DFT-r2SCAN gives a (0001)-oriented CuYGe surface (space group P63/mmc) a work function of 2.12 eV.
DFT-HSE06 gives Sn2Ag3Si3P6 (space group I-43m) a theoretical least direct gap of 0.55 eV and a theoretical band gap with spin-orbit coupling of 0.50 eV.
DFT-r2SCAN predicts that a (0 1 0)-oriented MoTa2Ti3B4 surface (space group Amm2) has a surface energy of 3.21 J/m2.
DFT-r2SCAN predicts that Mg3CdZn12S16 (space group I-43m) has a density of 3.76 g/cm³, an energy above competing phases of 18 meV/atom and a cohesive energy of 3.29 eV/atom.